Calculations on a Si dangling bond (backed by three Si, a centre of the Pb family) near the interface of Si2N2O on Si(001) (0.8 Å into the Si from interface 1, total charge 0, reaction: Si-H + H′2 → Si-H′ + HH′) with r²SCAN+rVV10 (remark: one path at one site in one model; the same calculation in HSE06 missed its lab check) yield an E_a (forward) of 2.37 eV, an E_TS − E_FS of 2.47 eV and a reaction energy ΔE_r (E_FS − E_IS) of -0.10 eV.